formula	system	method	remark	result
model native oxide of Cu: Cu2O(100), bridging OH coverage 5.6 per nm²	reaction O-H* + Hf(NMe2)4 → O-Hf(NMe2)3* + HNMe2 (Hf(NMe2)4 = tetrakis(dimethylamido)hafnium) at a full inhibitor layer of butylphosphonic acid (bound by BuPO3H2 + OH* → PC4H10O3* + H2O; 5.6 per nm²), less one molecule per cell,, 1.43 nm² surface unit cell	rev-vdW-DF2//r²SCAN+rVV10	not checked against measurements; a surface atom is drawn up, over an unknown barrier; from a constrained structure, not a true saddle; the reference layer relaxed to a lower form	transition-state level, with the zero of energy at the separated reactants 6.90 eV; surface reaction barrier starting from the adsorbed state 7.53 eV
bare TiN(100)	reaction MoCp2H2 → MoH2(C5H5)* + C5H5* (MoCp2H2 = bis(cyclopentadienyl)dihydridomolybdenum) at a full inhibitor layer of acetic acid (bound by AcOH → C2H3O2* + ½ H2; 5.6 per nm²), 1.78 nm² cell	optB88-vdW//r²SCAN+rVV10	not checked against measurements; from a constrained structure, not a true saddle	transition-state level, with the zero of energy at the separated reactants 4.09 eV; surface reaction barrier starting from the adsorbed state 4.74 eV; transition-state energy difference between the inhibited and uninhibited surfaces (inhibited − uninhibited, each at its best site) 6.04 eV
amorphous Ta2O5 with 4.7 OH/nm²	reaction [C5H7O2]* + Ru(EtCp)2 → EtCp* + [C5H7O2]Ru(EtCp)* (Ru(EtCp)2 = bis(ethylcyclopentadienyl)ruthenium) at a full inhibitor layer of acetylacetone (enol) (bound by Hacac + OH* → C5H7O2* + H2O; 3.1 per nm²), 1.27 nm² surface unit cell	r²SCAN+rVV10	not checked against measurements; a higher saddle may lie on the way; from a constrained structure, not a true saddle; one patch of a glass that a learned potential made; the constraint may raise the top; the slab has a lower form	transition-state level, with the zero of energy at the separated reactants 3.40 eV
clean (110) surface of tungsten	reaction Si(OH)(OtBu)3 → C12H27O4Si* + H* (by C-H scission; Si(OH)(OtBu)3 = tris(tert-butoxy)(hydroxy)silane), 1.13 nm² surface unit cell	optB88-vdW//r²SCAN+rVV10	r2SCAN+rVV10 missed its lab check on barriers; crowded by its periodic images	transition-state level, with the zero of energy at the separated reactants -1.09 eV
clean (0001) surface of ruthenium	reaction [C8H10N]* + HfCp(NMe2)3 → NMe2* + [C8H10N]Hf(C5H5)(NMe2)2* (HfCp(NMe2)3 = (cyclopentadienyl)tris(dimethylamido)hafnium) at a full inhibitor layer of N,N-dimethylaniline (bound by PhNMe2 → C8H10N* + ½ H2; 1.9 per nm²), 1.57 nm² surface unit cell	rev-vdW-DF2//r²SCAN+rVV10	not checked against measurements; from a constrained structure, not a true saddle	transition-state level, with the zero of energy at the separated reactants 4.57 eV; surface reaction barrier starting from the adsorbed state 5.24 eV
amorphous SiO2 with 4.1 OH/nm²	reaction O-H* + MoO2Cl2 → O-MoO2Cl* + HCl at a full inhibitor layer of 1,2,4-triazole (bound by triazole + OH* → C2H2N3* + H2O; 3.4 per nm²), 1.45 nm² surface unit cell	HSE06-D3(BJ)//r²SCAN+rVV10	not checked against measurements; one patch of a glass that a learned potential made; the slab has a lower form	transition-state level, with the zero of energy at the separated reactants 1.58 eV; surface reaction barrier starting from the adsorbed state 2.73 eV; reaction energy from the separated reactants to the adsorbed products 1.21 eV; reaction energy including product desorption, relative to the separated reactants 0.76 eV
hydroxylated (0001) face of hexagonal wurtzite ZnO with OH in bridging positions at 5.6 groups per nm²	reaction O-H* + HfCl4 → O-HfCl3* + HCl, 1.08 nm² surface unit cell	HSE06-D3(BJ)//r²SCAN+rVV10	r2SCAN+rVV10 missed its lab check on barriers; other bonds change too; the polar slab has an unscreened field	transition-state level, with the zero of energy at the separated reactants -3.13 eV; largest on-path barrier, referenced to a local minimum along the path 1.53 eV
hydrogenated amorphous silicon carbon nitride (SiCN:H) with 39 at.% H (model composition Si36N22C28H54)	reaction Si-C + H2O → Si-OH + H-C of one molecule with one Si-C bond, mean of representative bonds, n = 3	r²SCAN on r²SCAN+rVV10 geometries	barely checked against measurements; the glass is a bond-switching model; probably about 0.2 eV too low, to judge by coupled cluster on molecules	ΔE‡ (relative to the separated gas molecule and glass) 2.49 eV; energy barrier relative to the most stable pre-reaction complex at the bond 2.67 eV
a-Si:H with C_H = 10 at.% (simulation cell: H12Si108)	reaction Si-H + HF → Si-F + H2 of one molecule with one Si-H bond, attack on Si at one representative 1.5 Å bond, its nearest-neighbour distances being 1.50 Å to H and 2.30, 2.30 and 2.36 Å to Si, with the outgoing H attached to 1 Si	PBE0-D3(BJ) on r²SCAN+rVV10 geometries	barely checked against measurements; a learned potential made the glass; some cells of the glass have a lower form; probably about 0.2 eV too low, to judge by coupled cluster on molecules	ΔE‡ (relative to the separated gas molecule and glass) 1.37 eV
amorphous Al2O3 with 7.2 OH/nm²	reaction Mo(NMe2)4 → Mo(NMe2)3* + NMe2* (with one of the surface's OH pulled off it and onto the Mo in the product's settled form, so that the unit has no bond to the surface; Mo(NMe2)4 = tetrakis(dimethylamido)molybdenum), 1.11 nm² surface unit cell	rev-vdW-DF2//r²SCAN+rVV10	r2SCAN+rVV10 missed its lab check on barriers; a higher saddle may lie on the way; a structure isn't fully relaxed; crowded by its periodic images; one patch of a glass that a learned potential made; other bonds change too; the slab has a lower form	transition-state level, with the zero of energy at the separated reactants 0.23 eV
dimerized Si(100)-(2×1) surface saturated with one H atom per dimer atom	reaction [C4H9O3P]H* + HfCl4 → [C4H9O3P]HfCl3* + HCl at a full inhibitor layer of butylphosphonic acid (bound by BuPO3H2 + H* → PC4H10O3* + H2; 5.1 per nm²), 1.18 nm² surface unit cell	rev-vdW-DF2//r²SCAN+rVV10	not checked against measurements; from a constrained structure, not a true saddle; the products lie above the transition state	transition-state level, with the zero of energy at the separated reactants 1.63 eV
amorphous WO3 with 4.1 OH per nm² (a model of tungsten's native oxide)	reaction [C4H12NSi]H* + HfCl4 → [C4H12NSi]HfCl3* + HCl at a full inhibitor layer of bis(dimethylamino)dimethylsilane (bound by SiMe2(NMe2)2 + 2 H* → SiC4H13N* + C2H7N; 2.0 per nm²), 1.46 nm² cell	HSE06-D3(BJ)//r²SCAN+rVV10	not checked against measurements; from a constrained structure, not a true saddle; one patch of a glass that a learned potential made; other bonds change too; the products lie above the transition state; the reference layer relaxed to a lower form	transition-state level, with the zero of energy at the separated reactants -0.30 eV
a-MgSiO3	reaction Si-O + NH3 → Si-NH2 + H-O of one molecule with one Si-O bond, attack on Si bonded to 4 O, cleaving one typical 1.63 Å bond to O that bridges 2 Si at 125°	rev-vdW-DF2 on r²SCAN+rVV10 geometries	barely checked against measurements; a learned potential made the glass; other bonds change too; probably about 0.2 eV too low, to judge by coupled cluster on molecules; the search is unsure in glasses with a metal	ΔE‡ (relative to the separated gas molecule and glass) 2.85 eV
clean (110) surface of molybdenum	reaction MoCp2H2 → MoH(C5H5)2* + H* (MoCp2H2 = bis(cyclopentadienyl)dihydridomolybdenum) at a full inhibitor layer of butanethiol (bound by BuSH → C4H9S* + ½ H2; 5.9 per nm²), less one molecule per cell,, 1.54 nm² surface unit cell	rev-vdW-DF2//r²SCAN+rVV10	not checked against measurements; from a constrained structure, not a true saddle; the inhibitors move aside, over an unknown barrier; the top may be a constrained point on the way into the layer	transition-state level, with the zero of energy at the separated reactants 0.94 eV; transition-state energy difference between the inhibited and uninhibited surfaces (inhibited − uninhibited, each at its best site) 3.85 eV
amorphous HfO2 with 6.7 OH/nm²	reaction [C4H10N]* + Hf(NMe2)4 → NMe2* + [C4H10N]Hf(NMe2)3 (Hf(NMe2)4 = tetrakis(dimethylamido)hafnium) at a full inhibitor layer of butylamine (bound by BuNH2 + OH* → C4H10N* + H2O; 4.2 per nm²), less one molecule per cell,, 1.19 nm² surface unit cell	ωB97M-V//r²SCAN+rVV10	not checked against measurements; from a constrained structure, not a true saddle; one patch of a glass that a learned potential made; the constraint may raise the top; the products lie above the transition state	transition-state level, with the zero of energy at the separated reactants -0.42 eV
amorphous Si3N4 with 4.3 NH2 and 4.3 NH per nm²	reaction Mo(CO)6 → MoC6O6(NH2)* (in which the surface's Si-N bond parts, with what it took from the surface in brackets) at a full inhibitor layer of acetic acid (bound by AcOH + NH2* → C2H3O2* + NH3; 4.3 per nm²), 1.16 nm² cell	HSE06-D3(BJ)//r²SCAN+rVV10	not checked against measurements; its edge-sharing tetrahedra may be unusually reactive; one patch of a glass that a learned potential made; the slab has a lower form	transition-state level, with the zero of energy at the separated reactants 1.05 eV; surface reaction barrier starting from the adsorbed state 1.69 eV; transition-state energy difference between the inhibited and uninhibited surfaces (inhibited − uninhibited, each at its best site) 0.17 eV; reaction energy from the separated reactants to the adsorbed products -0.57 eV
amorphous SiOCN network in which 11% of the atoms are hydrogen (simulation cell Si40O40N18C10H14)	reaction Si-C + H2O → Si-OH + H-C of one molecule with one Si-C bond, at one 1.88 Å bond picked as typical, with the attacked Si bonded to 2 O, 1 N and 1 C, and the leaving C to 4 Si at angles of 105°, 111° and 122° to the bond	r²SCAN on r²SCAN+rVV10 geometries	barely checked against measurements; the glass is a bond-switching model; probably about 0.2 eV too low, to judge by coupled cluster on molecules	ΔE‡ (relative to the separated gas molecule and glass) 1.76 eV; energy barrier relative to the most stable pre-reaction complex at the bond 1.98 eV
amorphous SiO2 (OH/Si = 1/6, modeled as Si36O75H6)	reaction Si-O + H2 → Si-H + H-O of one molecule with one Si-O bond, search over bonds of this kind, lowest result	rev-vdW-DF2 on r²SCAN+rVV10 geometries	barely checked against measurements; the glass is a bond-switching model; probably about 0.2 eV too low, to judge by coupled cluster on molecules	ΔE‡ (relative to the separated gas molecule and glass) 2.04 eV
bare Cu(111)	reaction RuO4 → RuO3* + O* at a full inhibitor layer of trichloro(propyl)silane (bound by Si(nPr)Cl3 → SiC3H7Cl2* + Cl*; 2.0 per nm²), 1.48 nm² cell	optB88-vdW//r²SCAN+rVV10	not checked against measurements; from a constrained structure, not a true saddle; the inhibitors move aside, over an unknown barrier; the top may be a constrained point on the way into the layer	transition-state level, with the zero of energy at the separated reactants -0.41 eV; transition-state energy difference between the inhibited and uninhibited surfaces (inhibited − uninhibited, each at its best site) 1.48 eV
clean (0001) surface of cobalt	reaction Ru(tmm)(CO)3 → C7H5O3Ru* + H* (by C-H scission; Ru(tmm)(CO)3 = tricarbonyl(trimethylenemethane)ruthenium) at a full inhibitor layer of acetylacetone (enol) (bound by Hacac → C5H7O2* + ½ H2; 2.7 per nm²), 1.47 nm² surface unit cell	r²SCAN+rVV10	not checked against measurements; an unconfirmed saddle; the inhibitors move aside, over an unknown barrier; the top may be a constrained point on the way into the layer	transition-state level, with the zero of energy at the separated reactants 1.58 eV; surface reaction barrier starting from the adsorbed state 2.12 eV; transition-state energy difference between the inhibited and uninhibited surfaces (inhibited − uninhibited, each at its best site) 3.97 eV
fluorosilicate glass (SiOF) with 7% F (modelled as Si36F8O68)	reaction Si-O + NH3 → Si-NH2 + H-O of one molecule with one Si-O bond, at one 1.62 Å bond picked as typical, with the attacked Si bonded to 4 O, and the leaving O to 2 Si at an angle of 142° to the bond	PBE0-D3(BJ) on r²SCAN+rVV10 geometries	barely checked against measurements; the glass is a bond-switching model; probably about 0.2 eV too low, to judge by coupled cluster on molecules	ΔE‡ (relative to the separated gas molecule and glass) 1.55 eV
amorphous TiO2 with 4.1 OH/nm²	reaction O-H* + Hf(NMe2)4 → O-Hf(NMe2)3* + HNMe2 (Hf(NMe2)4 = tetrakis(dimethylamido)hafnium) at a full inhibitor layer of bis(dimethylamino)dimethylsilane (bound by SiMe2(NMe2)2 + H* → SiC4H12N* + C2H7N; 2.0 per nm²), 1.46 nm² surface unit cell	r²SCAN+rVV10	not checked against measurements; from a constrained structure, not a true saddle; one patch of a glass that a learned potential made; the true top may be higher	transition-state level, with the zero of energy at the separated reactants -0.19 eV; surface reaction barrier starting from the adsorbed state 0.68 eV; transition-state energy difference between the inhibited and uninhibited surfaces (inhibited − uninhibited, each at its best site) 1.99 eV
a-HfSiO4	reaction Si-O + H2 → Si-H + H-O of one molecule with one Si-O bond, mean of representative bonds, n = 3	r²SCAN on r²SCAN+rVV10 geometries	barely checked against measurements; a learned potential made the glass; probably about 0.2 eV too low, to judge by coupled cluster on molecules; the search is unsure in glasses with a metal; at some sites the attacked bond doesn't fully break; at some sites a higher saddle may lie on the way	ΔE‡ (relative to the separated gas molecule and glass) 2.69 eV; energy barrier relative to the most stable pre-reaction complex at the bond 2.65 eV
organosilicate glass (SiCOH) with CH3/Si = 2/3 (Si27C18O45H54 model)	reaction Si-CH3 + HF → Si-F + CH4 of one molecule with one Si-CH3 bond, one bond chosen for a low TS, 1.83 Å long, coordination 3 O + 1 C at the attacked Si and 3 H + 1 Si at the leaving C, angles to the bond at that C 109°, 110°, 113°	rev-vdW-DF2 on r²SCAN+rVV10 geometries	barely checked against measurements; the glass is a bond-switching model; probably about 0.2 eV too low, to judge by coupled cluster on molecules	ΔE‡ (relative to the separated gas molecule and glass) 1.35 eV; energy barrier relative to the most stable pre-reaction complex at the bond 1.68 eV
amorphous Si2N2O surface terminated with 1.7 NH2, 3.4 OH and 3.4 NH groups per nm²	reaction Hf(NMe2)4 → HfC8H24N4(H)* (in which the surface's O-H bond parts, with what it took from the surface in brackets; Hf(NMe2)4 = tetrakis(dimethylamido)hafnium), 1.18 nm² surface unit cell	rev-vdW-DF2//r²SCAN+rVV10	r2SCAN+rVV10 missed its lab check on barriers; from a constrained structure, not a true saddle; its edge-sharing tetrahedra may be unusually reactive; one patch of a glass that a learned potential made; the slab has a lower form	transition-state level, with the zero of energy at the separated reactants -1.18 eV
hydroxylated monoclinic ZrO2(-111), with 4.5 bridging OH per nm²	reaction O-H* + MoCl5 → O-MoCl4* + HCl at a full inhibitor layer of acetic acid (bound by AcOH + OH* → C2H3O2* + H2O; 4.5 per nm²), less one molecule per cell,, 1.33 nm² cell	HSE06-D3(BJ)//r²SCAN+rVV10	not checked against measurements; an unconfirmed saddle	transition-state level, with the zero of energy at the separated reactants -0.71 eV; surface reaction barrier starting from the adsorbed state 0.49 eV; transition-state energy difference between the inhibited and uninhibited surfaces (inhibited − uninhibited, each at its best site) 1.73 eV
clean Si(001)-2×1 with a single Ge atom at the nearest non-bonded equivalent surface site	reaction PH3(g) → PH2* + H* (dissociative adsorption) at the two atoms of one dimer (bare Si and bare Si), surface cell area 2.36 nm²	HSE06-D3(BJ)//r²SCAN+rVV10	r2SCAN+rVV10 missed its lab check on barriers	ΔE‡ measured from the infinitely separated reactants -0.61 eV; Ea,rev 1.79 eV